compound	symmetry	theory	remark	energy of mixing from MgZn5O6 and MgCd5O6 in the Cm structure [meV/atom]
MgZnCd₄O₆	Cm, no. 8	AM05+U	doubtful: it includes the strain energy of another functional's geometry	8.613